| compound | symmetry | functional | E − E_ZB [meV atom⁻¹] |
|---|---|---|---|
| hexagonal ZnSe | P63/mmc, No. 194 | LDA | 167.8 |